triclinic Hf2Hg3Cs2S8 (P-1) was studied in MACE-MPA-0 (machine-learned potential), where its lowest q = 0 optical phonon frequency ν_opt (minus sign if imaginary) equals 19.06 cm⁻¹.
Within LDA (VWN), trigonal Pt5S3Se5Te2 (P3m1) (at 8 GPa) is found to have a calculated Eg of 0.0 eV.
Within HSE06 hybrid DFT, tetragonal Re5V3 (P4/mmm) is found to have a DOS within ~0.2 eV of EF of 0.490 states/eV per atom, a G_Hill of 185.2 GPa, a modulus of elasticity (Hill average) of 470.8 GPa, a c11 of 606.4 GPa, a c12 of 203.0 GPa and a c13 of 217.8 GPa.
cubic IrAgRb2F6 (Fm-3m) was studied in PET-OMAD-S (machine-learned potential), where its volume per atom equals 17 Å^3/atom.
Within HSE06 hybrid DFT, tetragonal GaInCa2P2 (P4mm) (at 3 GPa) is found to have a lowest q = 0 optical phonon frequency ν_opt (minus sign if imaginary) of 66.80 cm⁻¹.
tetragonal Al2Pt3Mo (P4/mmm) was studied in BEEF-vdW, where its DOS within ~0.2 eV of EF equals 0.533 states/eV per atom, its G_Hill equals 74.66 GPa, its modulus of elasticity (Hill average) equals 199.7 GPa, its c11 equals 307.8 GPa, its c12 equals 129.2 GPa and its c13 equals 172.3 GPa.
rhombohedral NaICl6 (R-3) was studied in r2SCAN-L, where its volume per atom equals 27 Å^3/atom.
Within DFT (PBEsol), monoclinic In2MgSe2Te2 (C2) (remark: doubtful) is found to have a one-third of the trace of the high-frequency dielectric tensor of 8.250 and a mean long-wavelength refractive index of 2.872.